Simulation summary

bare Cu(100), surface Cu atom (bonded to H and 8 Cu, and to Si of the adsorbate; 0.1 Å above the adsorbate-free surface's top heavy atom; one of 3 alike) beside reacted SiH3(NiPr2) (split into C6H16NSi (on Cu) and H (on Cu)), coverage 0.99 per nm² by PBEsol ΔSCF on r2SCAN+rVV10 geometries (remark: its lab check passed, but had no case like this; other products may be lower) => binding energy of the Cu 2p3/2 photoemission line (zero at the Fermi level, calibrated using one measured line) 933.03 eV, Cu 2p3/2 CLS relative to the substrate component 0.22 eV